Calculated properties

AgAu2Sn (R3m) was studied in SevenNet-l3i5 (machine-learned potential) (remark: without LO-TO splitting), where its highest-frequency Γ mode without LO–TO splitting equals 121 1/cm.